{"formula": "monoclinic Mg₇La₄Ge₆", "sg": "No. 12", "xc": "r²SCAN", "elastic constant (C46) [GPa]": -4.9}
{"formula": "monoclinic MoCaB₃", "sg": "No. 11", "xc": "r²SCAN", "elastic constant (C46) [GPa]": 14.6}
{"formula": "tetragonal Pd₂PbO₄", "sg": "No. 88", "xc": "r²SCAN", "elastic constant (C11) [GPa]": 193, "elastic constant (C12) [GPa]": 111, "elastic constant (C13) [GPa]": 76.0, "elastic constant (C33) [GPa]": 233, "elastic constant (C44) [GPa]": 54.2, "elastic constant (C66) [GPa]": 56.0}
{"formula": "monoclinic Ti₂K₆O₇", "sg": "No. 14", "xc": "r²SCAN", "elastic constant (C11) [GPa]": 65.4, "elastic constant (C12) [GPa]": 26.2, "elastic constant (C13) [GPa]": 24.8, "elastic constant (C22) [GPa]": 66.6, "elastic constant (C23) [GPa]": 26.7, "elastic constant (C33) [GPa]": 50.2}